First-principles data

Compound, Symmetry, expt., Theory, Remark, Result
Cs2KCo2O5, Cm, -, r2SCAN+U, the magnetic order is undecided, magnetic moment per atom 0.10 μB/atom
Mg2PN3, Cmc21, -, r2SCAN meta-GGA, -, ρ 3.12 g/cm^3; cohesive energy (E_coh) 4.65 eV/atom
Fe1 H1 Mo1 O5, C2/c, -, r2SCAN+U, -, maximum local magnetic moment 4.02 μB; saturation magnetic polarisation Js 0.00 T; energy advantage of parallel spin alignment over the best alternative arrangement -96 meV per magnetic atom
Ag2PS3, P312, -, r2SCAN+D4, -, magnetic moment per atom 0.00 μB/atom
La1 Lu3 S6, P21/m, -, r2SCAN meta-GGA, -, cell volume per atom 22.9 Å^3/atom
Pb2HgO2I2, C2/m, -, r2SCAN meta-GGA, -, ρ 8.00 g/cm^3; energy relative to the most stable decomposition products -19 meV/atom; cohesive energy (E_coh) 2.93 eV/atom
Al1 As1 Te2 Zn2, P3m1, -, r2SCAN+rVV10, -, ρ 5.16 g/cm^3; energy relative to the most stable decomposition products 43 meV/atom; cohesive energy (E_coh) 3.05 eV/atom
La4 O9 S3 Ti3, P4/nmm, -, r2SCANh, -, cell volume per atom 16.3 Å^3/atom
Cu1 Sc1 Zn1 Zr1, F-43m, -, DFT (PBE), -, magnetic moment per atom 0.23 μB/atom
Na6Cu9(PO4)8, P-1, -, r2SCAN meta-GGA, -, specific energy as a positive electrode material in sodium cells 509 Wh/kg
Li5 N3 Si1, C2/m, "Li5 N3 Si1 (cubic, Ia-3): density 2.21 g/cm³ (X-ray)", DFT (PBE), -, ρ 2.18 g/cm^3; cohesive energy (E_coh) 3.92 eV/atom
B1 F9 Xe1, P4/n, -, r2SCAN+D4, -, cell volume per atom 13.8 Å^3/atom